DFT results

Formula  Case  Theory  Remark  Work function Φ of the adsorbate/substrate system [eV]
bare CoSi2(111), ending in a Si-Co-Si trilayer  intact adsorbed MoCl5, coverage 0.91 per nm²  r2SCAN on r2SCAN+rVV10 geometries  at best metastable, as a reacted form is lower  5.67
(111) face of TiN with NH filling all positions of the missing next nitrogen layer  adsorbed product of the step N-H* + SiH2Cl2 → N-SiH2Cl* + HCl, surface coverage 1.08 nm⁻²  r2SCAN on r2SCAN+rVV10 geometries  an idealized termination; the product may have lower forms  3.39
bare Al(111)  adsorbed product of the step NH3 → NH2* + H* (NH3 dissociates at a bond to H), coverage 0.91 per nm²  r2SCAN on r2SCAN+rVV10 geometries  the product may have lower forms  3.86
pristine W(110)  intact adsorbed TaCl5, surface coverage 0.88 nm⁻²  r2SCAN on r2SCAN+rVV10 geometries  partly dissociated, with a bond stretched by over 18%; at best metastable, as a reacted form is lower  5.02